Calculated properties

Cu2CoRhO4 [C2/m] was studied in r2SCAN, where its E_f equals -0.9 eV/atom.

LiPd4H3 [I-4m2] was studied in PBEsol, where its E_f equals -0.2 eV/atom.

Sc2Cr3Si4 [Pnma] was studied in PBEsol, where its E_f equals -0.7 eV/atom.

Within r2SCAN, Y3Ge4 [Cmcm] is found to have an E_f of -0.9 eV/atom.

Within optB86b-vdW, HgF2 [Fm-3m] is found to have an E_f of -1.5 eV/atom. As measured, it has a formation enthalpy of -418 kJ/mol (298 K).

MgGa2SiN4 [I-42m] was studied in r2SCAN, where its E_f equals -1.0 eV/atom.

Within r2SCAN, pyrite-type RhS2 is found to have an E_f of -0.5 eV/atom.

Within r2SCAN, VCoB3 [Cmcm] is found to have an E_f of -0.6 eV/atom.

KPt4Ga4 [I422] was studied in r2SCAN, where its E_f equals -0.6 eV/atom.

Within r2SCAN, Sr2GeC3H2 [P-3m1] is found to have an E_f of -0.4 eV/atom.

Within HSE06, Rb4ZnSbCl3 [P63/mmc] is found to have an E_f of -1.5 eV/atom.

RbNa2AlH6 [R3m] was studied in r2SCAN, where its E_f equals -0.3 eV/atom.